DFT results

Li2Cd2PBi [R3m] was studied in SevenNet-l3i5 (machine-learned potential), where its arithmetic mean of the Voigt and Reuss shear moduli equals 10.96 GPa, its modulus of elasticity (Hill average) equals 29.71 GPa, its elastic constant C11 equals 47.22 GPa, its elastic constant C12 equals 29.48 GPa, its elastic constant C13 equals 25.25 GPa and its elastic constant C33 equals 52.41 GPa. Sc2HfPt3 [Immm] was studied in SevenNet-l3i5 (machine-learned potential), where its arithmetic mean of the Voigt and Reuss shear moduli equals 28.02 GPa, its modulus of elasticity (Hill average) equals 79.09 GPa, its Poisson's ratio νH in the Hill approximation equals 0.411, its polycrystalline longitudinal sound velocity equals 3.873 km s⁻¹, its polycrystalline transverse sound velocity equals 1.503 km s⁻¹ and its θD from elastic constants equals 190.0 K. YTiO [P4/nmm] was studied in MACE-MPA-0 (machine-learned potential), where its arithmetic mean of the Voigt and Reuss shear moduli equals 54.97 GPa, its modulus of elasticity (Hill average) equals 142.2 GPa, its elastic constant C11 equals 196.9 GPa, its elastic constant C12 equals 108.6 GPa, its elastic constant C13 equals 68.77 GPa and its elastic constant C33 equals 160.8 GPa. Within GGA-PBEsol, PbSiS2Se2 [C2] is found to have an arithmetic mean of the Voigt and Reuss shear moduli of 8.63 GPa, a modulus of elasticity (Hill average) of 21.65 GPa, a Poisson's ratio νH in the Hill approximation of 0.255, a polycrystalline longitudinal sound velocity of 2.365 km s⁻¹ and a polycrystalline transverse sound velocity of 1.356 km s⁻¹. ZrTiAl6 [P4/mmm] was studied in MACE-MPA-0 (machine-learned potential), where its arithmetic mean of the Voigt and Reuss shear moduli equals 64.81 GPa, its modulus of elasticity (Hill average) equals 162.8 GPa, its elastic constant C11 equals 177.9 GPa, its elastic constant C12 equals 78.08 GPa, its elastic constant C13 equals 79.18 GPa and its elastic constant C33 equals 173.7 GPa. Within PET-OMAD-S (machine-learned potential), HfZr2TiO8 [Cmm2] is found to have an arithmetic mean of the Voigt and Reuss shear moduli of 66.31 GPa, a modulus of elasticity (Hill average) of 179.9 GPa, a Poisson's ratio νH in the Hill approximation of 0.356, a polycrystalline longitudinal sound velocity of 6.931 km s⁻¹, a polycrystalline transverse sound velocity of 3.273 km s⁻¹ and a θD from elastic constants of 478.9 K. Cd6S3Se2Te [P3m1] was studied in Stillinger-Weber (force field), where its arithmetic mean of the Voigt and Reuss shear moduli equals 32.19 GPa, its modulus of elasticity (Hill average) equals 80.76 GPa, its elastic constant C11 equals 98.39 GPa, its elastic constant C12 equals 34.10 GPa, its elastic constant C13 equals 30.79 GPa and its elastic constant C33 equals 105.5 GPa. La4PdAg3 [P4/mmm] was studied in MACE-MPA-0 (machine-learned potential), where its arithmetic mean of the Voigt and Reuss shear moduli equals 15.32 GPa, its modulus of elasticity (Hill average) equals 41.72 GPa, its elastic constant C11 equals 67.55 GPa, its elastic constant C12 equals 40.74 GPa, its elastic constant C13 equals 41.70 GPa and its elastic constant C33 equals 68.68 GPa. Within PET-OMat-S (machine-learned potential), InGa3TlSb5 [R3m] is found to have an arithmetic mean of the Voigt and Reuss shear moduli of 20.27 GPa, a modulus of elasticity (Hill average) of 51.76 GPa, an elastic constant C11 of 69.03 GPa, an elastic constant C12 of 25.75 GPa, an elastic constant C13 of 20.70 GPa and an elastic constant C33 of 75.55 GPa. Within MACE-MPA-0 (machine-learned potential), LiHg2BSe4 [I-4] is found to have an arithmetic mean of the Voigt and Reuss shear moduli of 16.91 GPa, a modulus of elasticity (Hill average) of 45.03 GPa, an elastic constant C11 of 62.77 GPa, an elastic constant C12 of 40.05 GPa, an elastic constant C13 of 35.32 GPa and an elastic constant C33 of 55.37 GPa. Li2CuGaF6 [C2/m] was studied in PBEsol+D3(BJ) (remark: doubtful: the cell is unstable against strain in DFT), where its arithmetic mean of the Voigt and Reuss shear moduli equals 20.69 GPa, its modulus of elasticity (Hill average) equals 54.58 GPa, its Poisson's ratio νH in the Hill approximation equals 0.319, its polycrystalline longitudinal sound velocity equals 4.473 km s⁻¹, its polycrystalline transverse sound velocity equals 2.306 km s⁻¹ and its θD from elastic constants equals 344.1 K. PbSbO2I [Cmcm] was studied in MACE-MPA-0+D3(BJ) (machine-learned potential), where its arithmetic mean of the Voigt and Reuss shear moduli equals 19.38 GPa, its modulus of elasticity (Hill average) equals 51.28 GPa, its Poisson's ratio νH in the Hill approximation equals 0.323, its polycrystalline longitudinal sound velocity equals 3.154 km s⁻¹, its polycrystalline transverse sound velocity equals 1.612 km s⁻¹ and its θD from elastic constants equals 192.7 K. Within PET-OMAD-S (machine-learned potential), Ta4Au [Fmmm] is found to have an arithmetic mean of the Voigt and Reuss shear moduli of 46.05 GPa, a modulus of elasticity (Hill average) of 127.7 GPa, a Poisson's ratio νH in the Hill approximation of 0.386, a polycrystalline longitudinal sound velocity of 3.759 km s⁻¹, a polycrystalline transverse sound velocity of 1.620 km s⁻¹ and a θD from elastic constants of 210.2 K. Ga3NPSb [P3m1] was studied in PET-MAD-S 1.6 (machine-learned potential), where its arithmetic mean of the Voigt and Reuss shear moduli equals 28.73 GPa, its modulus of elasticity (Hill average) equals 76.52 GPa, its elastic constant C11 equals 102.0 GPa, its elastic constant C12 equals 63.02 GPa, its elastic constant C13 equals 49.37 GPa and its elastic constant C33 equals 162.2 GPa. ZrMoGe2Si2 [C2/m] was studied in PET-OMAD-S (machine-learned potential), where its arithmetic mean of the Voigt and Reuss shear moduli equals 91.74 GPa, its modulus of elasticity (Hill average) equals 225.5 GPa, its Poisson's ratio νH in the Hill approximation equals 0.229, its polycrystalline longitudinal sound velocity equals 6.149 km s⁻¹, its polycrystalline transverse sound velocity equals 3.646 km s⁻¹ and its θD from elastic constants equals 481.3 K. Hf2Co [I4/mcm] was studied in PET-OMat-S (machine-learned potential), where its arithmetic mean of the Voigt and Reuss shear moduli equals 28.10 GPa, its modulus of elasticity (Hill average) equals 78.73 GPa, its elastic constant C11 equals 187.5 GPa, its elastic constant C12 equals 150.7 GPa, its elastic constant C13 equals 87.76 GPa and its elastic constant C33 equals 180.0 GPa. Ni5Au [P4/mmm] was studied in EAM (force field), where its arithmetic mean of the Voigt and Reuss shear moduli equals 54.85 GPa, its modulus of elasticity (Hill average) equals 146.8 GPa, its elastic constant C11 equals 244.9 GPa, its elastic constant C12 equals 87.52 GPa, its elastic constant C13 equals 131.6 GPa and its elastic constant C33 equals 172.2 GPa. RbZnP [P-6m2] was studied in PET-OMat-S (machine-learned potential), where its arithmetic mean of the Voigt and Reuss shear moduli equals 21.90 GPa, its modulus of elasticity (Hill average) equals 54.27 GPa, its elastic constant C11 equals 100.4 GPa, its elastic constant C12 equals 30.27 GPa, its elastic constant C13 equals 7.50 GPa and its elastic constant C33 equals 48.83 GPa. IBr3Cl4 [Pm] was studied in rVV10, where its arithmetic mean of the Voigt and Reuss shear moduli equals 5.40 GPa, its modulus of elasticity (Hill average) equals 14.20 GPa, its Γ-point frequency of the computational cell's topmost phonon branch equals 302.3 cm-1, its ΔH_mix relative to ICl (Cm) and BrCl (Cm) equals 5.456 meV/atom and its Poisson's ratio νH in the Hill approximation equals 0.315. Within PET-OMat-S+D3(BJ) (machine-learned potential), InGa2AlO6 [R-3] is found to have an arithmetic mean of the Voigt and Reuss shear moduli of 92.58 GPa, a modulus of elasticity (Hill average) of 235.5 GPa, an elastic constant C11 of 361.4 GPa, an elastic constant C12 of 141.4 GPa, an elastic constant C13 of 73.76 GPa and an elastic constant C33 of 277.9 GPa. Within MACE-MPA-0 (machine-learned potential), KRhTe2 [P-3m1] is found to have an arithmetic mean of the Voigt and Reuss shear moduli of 17.76 GPa, a modulus of elasticity (Hill average) of 46.91 GPa, an elastic constant C11 of 72.13 GPa, an elastic constant C12 of 34.13 GPa, an elastic constant C13 of 28.55 GPa and an elastic constant C33 of 66.12 GPa. Within GGA-PBEsol, HfSnO4 [P2_1/c] is found to have an arithmetic mean of the Voigt and Reuss shear moduli of 94.73 GPa, a modulus of elasticity (Hill average) of 246.9 GPa, a Poisson's ratio νH in the Hill approximation of 0.303, a polycrystalline longitudinal sound velocity of 6.427 km s⁻¹ and a polycrystalline transverse sound velocity of 3.415 km s⁻¹. ZnInAlS4 [I-4] was studied in PET-OMat-S (machine-learned potential), where its arithmetic mean of the Voigt and Reuss shear moduli equals 22.75 GPa, its modulus of elasticity (Hill average) equals 56.97 GPa, its elastic constant C11 equals 56.31 GPa, its elastic constant C12 equals 25.36 GPa, its elastic constant C13 equals 31.20 GPa and its elastic constant C33 equals 57.55 GPa. Within SevenNet-0 (machine-learned potential), ZrAg5Ga [P4/mmm] is found to have an arithmetic mean of the Voigt and Reuss shear moduli of 16.43 GPa, a modulus of elasticity (Hill average) of 46.33 GPa, an elastic constant C11 of 97.28 GPa, an elastic constant C12 of 82.25 GPa, an elastic constant C13 of 77.43 GPa and an elastic constant C33 of 100.2 GPa.